crystal	case	method	remark	minimum removal energy over the sites sampled, any ligands coming from the surface [eV]
initially unpassivated gold (100) surface with iodine adsorbed to an areal density of 3.0 atoms/nm²	removal of one surface atom as AuI3(g), lateral cell area of 1.34 nm²	RPBE//r²SCAN+rVV10	not checked against measurements; an upper bound	2.54
Si(100) slab with S surface coverage of 1.7 atoms per square nanometre, built from the bare p(2×2) surface with buckled dimers	removal of one surface atom as Si(g), lateral cell area of 1.18 nm²	r²SCAN+rVV10	not checked against measurements; an upper bound	5.30
Ge(111)-H surface (one H on each top Ge atom) at an adsorbed HCl coverage of 1.6 per nm²	removal of one surface atom as GeCl2(g), lateral cell area of 1.25 nm²	RPBE//r²SCAN+rVV10	not checked against measurements; a rebuilt layer, which a real surface needn't reach; an upper bound	1.52
initially bare GaAs(110) surface at HCl coverage of 4.4 nm⁻²	removal of one surface atom as GaCl(g), lateral cell area of 1.35 nm²	HSE06//r²SCAN+rVV10	not checked against measurements; an upper bound	3.12
AlN(0001) with 8.0 × 10¹⁴ HCl/cm² adsorbed on an initial termination of 75% Al–NH2 and 25% Al–NH3	removal of one surface atom as AlCl3(g), lateral cell area of 1.00 nm²	HSE06//r²SCAN+rVV10	not checked against measurements; an upper bound; the polar slab has an unscreened field	5.68
(11-20) face of 4H-SiC, initially bare, after uptake of 0.9 O per square nanometre	removal of one surface atom as Si(g), lateral cell area of 1.07 nm²	r²SCAN+rVV10	not checked against measurements; a rebuilt layer, which a real surface needn't reach; an upper bound; this coverage is unstable against its neighbours, or a lower structure was missed	7.66
asymmetric-dimer Si0.5Ge0.5(100)-p(2×2) dosed from the pristine state to 8.2 adsorbed Br per nm²	removal of one surface atom as SiBr4(g), lateral cell area of 1.23 nm²	rev-vdW-DF2//r²SCAN+rVV10	not checked against measurements; a rebuilt layer, which a real surface needn't reach; an upper bound; one random arrangement of the alloy	2.43
diamond(100)-(2×1), with one H on each dimer atom, after replacing 7.9 H per nm² by Cl	removal of one surface atom as CCl4(g), lateral cell area of 1.01 nm²	RPBE//r²SCAN+rVV10	not checked against measurements; an upper bound	7.10
initially unpassivated iridium (100) surface with oxygen adsorbed to an areal density of 27.2 atoms/nm²	removal of one surface atom as Ir(g), lateral cell area of 1.18 nm²	rev-vdW-DF2//r²SCAN+rVV10	not checked against measurements; a rebuilt layer, which a real surface needn't reach; an upper bound	7.49
initially bare CoSi2(111), ending in a Si-Co-Si trilayer, after adsorbing 3.6 F per nm²	removal of one surface atom as SiF4(g), 1.10 nm² cell	RPBE//r²SCAN+rVV10	not checked against measurements; an upper bound	0.39
GaN (10-10) slab with every top Ga bonded to one NH2 and every top N to one H, after swapping 6.1 NH2/nm² for Br	removal of one surface atom as GaBr3(g), lateral cell area of 0.99 nm²	RPBE//r²SCAN+rVV10	not checked against measurements; an upper bound	2.37
initially clean (111) surface of Cu2O after 4.8 O per nm² have each been replaced by 2 Cl	removal of one surface atom as CuCl(g), lateral cell area of 1.24 nm²	rev-vdW-DF2//r²SCAN+rVV10	not checked against measurements; a rebuilt layer, which a real surface needn't reach; an upper bound	2.79
rearranged form of bare C54-TiSi2(001), after adsorbing 7.7 F per nm²	removal of one surface atom as SiF4(g), lateral cell area of 1.57 nm²	r²SCAN+rVV10	not checked against measurements; a rebuilt layer, which a real surface needn't reach; an upper bound	0.84
SrO-ended tetragonal SrTiO3(001) after HCl adsorption at 14.9 per nm² on the bare surface	removal of one surface atom as H2O(g), lateral cell area of 1.21 nm²	RPBE//r²SCAN+rVV10	not checked against measurements; a lower structure may exist; a rebuilt layer, which a real surface needn't reach; an upper bound	0.24
initially unpassivated ruthenium (10-10) surface with hydrogen adsorbed to an areal density of 13.1 atoms/nm²	removal of one surface atom as Ru(g), lateral cell area of 0.92 nm²	r²SCAN+rVV10	not checked against measurements; an upper bound; r2SCAN+rVV10's magnetism here may be an artefact	7.93
α-quartz SiO2(10-10) with 7.6 vicinal silanols per nm², after replacing 5.3 OH per nm² by Cl	removal of one surface atom as SiCl4(g), lateral cell area of 1.31 nm²	r²SCAN+rVV10	not checked against measurements; an upper bound	7.22
initially bare rutile SnO2(110), after adsorbing 14.0 H per nm²	removal of one surface atom as H2O(g), 1.29 nm² cell	rev-vdW-DF2//r²SCAN+rVV10	not checked against measurements; a rebuilt layer, which a real surface needn't reach; an upper bound; electrons probably enter the slab's conduction band, so it's sensitive to the cell and method; sensitive to the slab's thickness	0.81
GeO2(110) (rutile, initially clean) + 3.7 HCl(ads) per nm²	removal of one surface atom as GeCl4(g), lateral cell area of 1.07 nm²	rev-vdW-DF2//r²SCAN+rVV10	not checked against measurements; an upper bound; sensitive to the slab's thickness	4.16
initially bare Rh(100), after adsorbing 10.5 Br per nm²	removal of one surface atom as RhBr4(g), 1.15 nm² cell	r²SCAN+rVV10	not checked against measurements; a rebuilt layer, which a real surface needn't reach; an upper bound; its electronic state is in doubt; r2SCAN+rVV10's magnetism here may be an artefact	1.82
initially unpassivated palladium (111) surface with fluorine adsorbed to an areal density of 3.8 atoms/nm²	removal of one surface atom as PdF2(g), lateral cell area of 0.79 nm²	r²SCAN+rVV10	not checked against measurements; an upper bound; its electronic state is in doubt; r2SCAN+rVV10's magnetism here may be an artefact	4.86
initially unpassivated tungsten (110) surface with bromine adsorbed to an areal density of 14.2 atoms/nm²	removal of one surface atom as WBr4(g), lateral cell area of 0.85 nm²	RPBE//r²SCAN+rVV10	not checked against measurements; a rebuilt layer, which a real surface needn't reach; an upper bound	-1.71
amorphous HfO2, initial OH coverage 6.7 nm⁻², adsorbed HF amount 0.8 nm⁻²	removal of one surface atom as H2O(g), lateral cell area of 1.20 nm²	HSE06//r²SCAN+rVV10	not checked against measurements; a rebuilt layer, which a real surface needn't reach; an upper bound; one patch of a glass that a learned potential made	1.19
fluorinated alpha-Al2O3(0001) with 15.3 bridging F/nm², following adsorption of 2.9 HF/nm²	removal of one surface atom as H2O(g), lateral cell area of 1.37 nm²	HSE06//r²SCAN+rVV10	not checked against measurements; a rebuilt layer, which a real surface needn't reach; an upper bound	0.92
clean InP(110) surface after uptake of 20.4 F atoms/nm²	removal of one surface atom as InF(g), lateral cell area of 1.47 nm²	HSE06//r²SCAN+rVV10	not checked against measurements; a rebuilt layer, which a real surface needn't reach; an upper bound	3.81